Calculated properties

single Cu adatom at a B-type step on Cu(111) with 50% Ti in the edge row, at every other site by RPBE (remark: the same calculation in r2SCAN+rVV10 missed its lab check on barriers; the slab's magnetism may be an artefact; the added element's arrangement is assumed) → hopping barrier on the upper terrace 0.047 eV, hopping barrier along the step's foot 0.561 eV, barrier for descending the step by a hop, from its upper edge 0.269 eV, Ehrlich-Schwoebel barrier by a hop (descent saddle less terrace saddle) -0.010 eV, barrier for descending the step by exchange, from its upper edge 0.002 eV, Ehrlich-Schwoebel barrier by exchange (descent saddle less terrace saddle) -0.277 eV
NbBe3 in R-3m, crystal structure from r2SCAN by LAK + Boltzmann transport with a constant mean free path (remark: not checked against measurements) → transverse orbital magnetoresistance Δρ/ρ (averaged over three axes, with field times mean free path at 100 T nm) 1.8 %, transverse orbital magnetoresistance Δρ/ρ (averaged over three axes, with field times mean free path at 1000 T nm) 59 %, longitudinal orbital magnetoresistance Δρ/ρ (averaged over three axes, with field times mean free path at 100 T nm) 1.1 %, longitudinal orbital magnetoresistance Δρ/ρ (averaged over three axes, with field times mean free path at 1000 T nm) 27 %
one He atom on free-standing graphene with a single C vacancy by transition-state theory on RPBE-D3(0) on r2SCAN+rVV10 geometries (remark: not checked against measurements; assumes that the spin changes freely; rough, by a factor of ten or more; no tunnelling) → log10 of the rate of crossing the barrier through the sheet in s⁻¹ (per opening, from the gas at 1 bar, 25 °C) -55.4, log10 of the rate of crossing the barrier through the sheet in s⁻¹ (per opening, from the gas at 1 bar, 400 °C) -20.9
lone W atom on free-standing graphene with a triangular tetravacancy (central C and its three neighbours missing) singly H-terminated at its 6 rim sites, at the highest point of the minimum-energy path through the sheet by r2SCAN+rVV10 → distance from the sheet's mid-plane 0.57 Å, Bader charge of W 1.00 e, Hirshfeld moment of W 3.30 μB, net spin moment 4 μB, shortest W-H distance 2.08 Å, shortest W-C distance 2.13 Å
amorphous-phase InGaZnO4, O atom (bonded to 3 In and 1 Zn; 3.42 Å from the defect) at an O vacancy holding one H (charge -1; as H on metal; the missing O was bonded to 2 Ga and 1 Zn; nearest metals Ga at 1.6 Å, Zn at 1.6 Å, Ga at 1.9 Å, Zn at 3.6 Å and Ga at 3.8 Å) by r²SCAN (remark: such values missed their lab check; a learned potential made the glass; metals trap two of the electrons, and in HSE06 such forms are almost never as stable as charge +1; includes a lasting rearrangement of the glass) → quadrupole coupling C_Q of ¹⁷O -2.06 MHz, field-gradient asymmetry η 0.41
a-Al2O3 with a surface OH coverage of 7.2 per nm², isopropoxodimethylaluminium adsorbed on a full inhibitor layer of (dimethylamino)trimethylsilane (bound by SiMe3(NMe2) + H* → SiC3H9* + C2H7N; 2.7 per nm²), surface cell area 1.11 nm² by HSE06-D3(BJ)//r2SCAN+rVV10 (remark: not checked against measurements; one patch of a glass that a learned potential made; the slab has a lower form) → molecular adsorption energy (negative if bound) -1.30 eV
amorphous In-Ga-Zn oxide (In:Ga:Zn = 2:3:1), Ga atom (bonded to 5 O; 3.21 Å from the defect) at an O vacancy holding one H (charge -1; as H on metal; the missing O was bonded to 1 In and 2 Ga; nearest metals Ga at 2.0 Å, In at 2.1 Å, Ga at 2.2 Å, Ga at 2.6 Å and Ga at 3.4 Å) by r²SCAN (remark: not checked against measurements; a learned potential made the glass; it may ionize in a larger cell; metals trap two of the electrons, and in HSE06 such forms are almost never as stable as charge +1; without the cell's charged background, about 0.2 eV higher per unit of positive charge; with the core hole its sign may differ) → initial-state Ga 1s binding-energy shift (relative to its element's mean in the defect-free film) -0.20 eV, initial-state Ga 1s binding-energy shift (relative to the same atom without the defect) 0.14 eV
gaseous MoH2F4, name: tetrafluorodihydridomolybdenum by ωB97X-D3(BJ) → zero-point energy 0.693 eV, lowest harmonic wavenumber 104 cm-1, highest harmonic wavenumber 2168 cm-1
reaction InH(NH3)(g) + e⁻ → In(NH3)(g) + H⁻(g) by B2GP-PLYP-D3(BJ)//ωB97X-D3(BJ) (remark: not checked against measurements) → thermochemical threshold energy at 0 K 1.96 eV
a-InGaO (In:Ga = 3:1), O atom (bonded to 2 In and 1 Ga; 2.27 Å from the defect) at an O vacancy (charge 0; the missing O was bonded to 3 In and 1 Ga; nearest metals Ga at 1.5 Å, In at 1.8 Å, In at 2.4 Å, In at 3.3 Å and Ga at 3.3 Å) by HSE06 on r2SCAN geometries (remark: such values missed their lab check; a learned potential made the glass) → quadrupole coupling C_Q of ¹⁷O 6.01 MHz
reaction C2H4* → CH2CH* + H* on Ru/Si-terminated CsCl-type RuSi(110) by RPBE//rev-vdW-DF2 (remark: not checked against measurements) → reaction energy (each species adsorbed separately) 0.57 eV
beta-Si3N4, Y atom occupying a Si lattice site, charge 0, spin 1/2, about Cs symmetry, nucleus: N with 3 Si at 1.75 to 1.78 Å, 2.84 Å from the atom with the most spin, mean of 2 alike by HSE06 → principal ¹⁴N hyperfine value (smallest in size) 2.07 MHz, principal ¹⁴N hyperfine value (middle in size) 2.08 MHz, principal ¹⁴N hyperfine value (largest in size) 18.1 MHz, core-polarization part of the isotropic ¹⁴N hyperfine coupling -5.20 MHz